{"compound": "Al6Ta", "system": "thin (101)-oriented layer, ~8 Å thick ({771} of the parent cubic lattice), outermost Al replaced by Ga", "method": "r²SCAN", "density of states within about 0.2 eV of the Fermi level [states/eV per atom]": 0.504}
{"compound": "Cr4W", "space_group": "I4/m", "method": "vdW-DF-C09", "density of states within about 0.2 eV of the Fermi level [states/eV per atom]": 0.686}
{"compound": "La5Se4S", "space_group": "I4/mmm", "system": "(110) face, 12.0 Å thick", "method": "r²SCAN", "density of states within about 0.2 eV of the Fermi level [states/eV per atom]": 0.590}
{"compound": "RuTi2Si2", "system": "thin (100)-oriented layer, ≈9-Å-thick layer with the outermost Ti substituted by Hf, indices in the ordered crystal's lattice basis", "method": "rev-vdW-DF2", "density of states within about 0.2 eV of the Fermi level [states/eV per atom]": 0.610}
{"compound": "La2Sb", "space_group": "P4/nmm", "system": "(101) face, 12.3 Å thick", "method": "HSE", "remark": "doubtful", "density of states within about 0.2 eV of the Fermi level [states/eV per atom]": 0.878}
{"compound": "Mo2W3", "space_group": "R-3m", "system": "(0001) face, 9.1 Å thick", "method": "WC", "density of states within about 0.2 eV of the Fermi level [states/eV per atom]": 0.689}
{"compound": "Pd7Fe2", "space_group": "Fmmm", "system": "(001) face, 11.6 Å thick", "method": "HSE", "density of states within about 0.2 eV of the Fermi level [states/eV per atom]": 0.295, "spin polarisation near the Fermi level [%]": -26.19, "largest spin moment on one atom [μB]": 3.879}
{"compound": "Ni7Al", "space_group": "I4/mmm", "system": "(100) surface, 3.5 Å film", "method": "GGA-PBEsol", "density of states within about 0.2 eV of the Fermi level [states/eV per atom]": 1.486, "spin polarisation near the Fermi level [%]": -68.07, "largest spin moment on one atom [μB]": 0.711}
{"compound": "LaC8", "space_group": "P6/mmm", "system": "(10-10) surface, 8.6 Å film", "method": "GGA-PBEsol", "density of states within about 0.2 eV of the Fermi level [states/eV per atom]": 0.246}
{"compound": "CuFe2Hf3", "space_group": "P4/mmm", "method": "GGA-PBEsol", "density of states within about 0.2 eV of the Fermi level [states/eV per atom]": 0.567, "shear modulus (Hill average) [GPa]": 66.87, "Young's modulus (Hill average) [GPa]": 177.2, "elastic constant C11 [GPa]": 287.1, "elastic constant C12 [GPa]": 113.2, "elastic constant C13 [GPa]": 114.5}
{"compound": "V5Ge", "space_group": "Cmmm", "method": "r²SCAN", "density of states within about 0.2 eV of the Fermi level [states/eV per atom]": 0.827}
{"compound": "Y3Au2Ag3", "space_group": "P-62m", "system": "(10-10) surface, 6.4 Å film", "method": "WC", "density of states within about 0.2 eV of the Fermi level [states/eV per atom]": 0.730}
{"compound": "YPt5Al2", "space_group": "I4/mmm", "method": "HISS", "density of states within about 0.2 eV of the Fermi level [states/eV per atom]": 0.155}
{"compound": "In8ZnAg3", "system": "thin (111)-oriented layer, ~11 Å thick, outermost In replaced by Ga", "method": "GGA-PBEsol", "density of states within about 0.2 eV of the Fermi level [states/eV per atom]": 0.414}
{"compound": "Cu3Ag5", "space_group": "I4mm", "system": "(100) face, 7.9 Å thick", "method": "r²SCAN", "remark": "doubtful", "density of states within about 0.2 eV of the Fermi level [states/eV per atom]": 0.353}
{"compound": "AlZnTi3", "space_group": "Cmcm", "system": "(110) face, 7.6 Å thick", "method": "HSE12", "density of states within about 0.2 eV of the Fermi level [states/eV per atom]": 0.573}
{"compound": "Pd2Co", "space_group": "C2/m", "system": "(100) face, 19.4 Å thick", "method": "GGA-PBEsol", "density of states within about 0.2 eV of the Fermi level [states/eV per atom]": 0.985, "spin polarisation near the Fermi level [%]": -68.90, "largest spin moment on one atom [μB]": 2.099}
{"compound": "BiPdCa", "system": "thin (100)-oriented layer, ≈11-Å-thick layer with the outermost Bi substituted by In, indices in the ordered crystal's lattice basis", "method": "r²SCAN", "density of states within about 0.2 eV of the Fermi level [states/eV per atom]": 0.486}
{"compound": "L12 ZnCu3", "system": "(111) face, 8.4 Å thick", "method": "GGA-PBEsol", "density of states within about 0.2 eV of the Fermi level [states/eV per atom]": 0.421}
{"compound": "WIrCo2", "space_group": "Cmcm", "system": "(110) surface, 9.1 Å film", "method": "optB88-vdW", "density of states within about 0.2 eV of the Fermi level [states/eV per atom]": 0.955, "spin polarisation near the Fermi level [%]": -11.13, "largest spin moment on one atom [μB]": 1.026}
{"compound": "GaRuZrSc", "space_group": "P4mm", "system": "(110) face, 9.2 Å thick", "method": "r²SCAN", "density of states within about 0.2 eV of the Fermi level [states/eV per atom]": 0.648}
{"compound": "La5As4Bi", "space_group": "R-3m", "method": "HSE", "density of states within about 0.2 eV of the Fermi level [states/eV per atom]": 0.108}
{"compound": "6R-calcium disilicide", "system": "(11-20) face, 7.7 Å thick", "method": "HSE", "density of states within about 0.2 eV of the Fermi level [states/eV per atom]": 0.168}
{"compound": "CaCu2In", "space_group": "Pmma", "method": "r2SCAN+D4", "density of states within about 0.2 eV of the Fermi level [states/eV per atom]": 0.392}